Simulation summary

formula	case	method	result
Mo(110)-(2×1) with 0.5 ML of O in threefold hollow sites	C atom (bonded to 2 O, and to 2 Mo of the surface) of intact adsorbed CO2, 0.89 nm⁻² coverage	r2SCAN+rVV10	min. C-O bond distance 1.26 Å; longest C–O bond length 1.35 Å; smallest r(C–Mo) to a substrate atom 2.09 Å; largest C(adsorbate)–Mo(surface) bond distance 2.39 Å; height relative to the topmost heavy atom of the surface before adsorption 0.4 Å
gaseous acetic acid (AcOH)	C atom (bonded to 2 O and C), isolated molecule	r2SCAN+rVV10	min. C-O bond distance 1.20 Å; longest C–O bond length 1.36 Å; d(C–C) 1.50 Å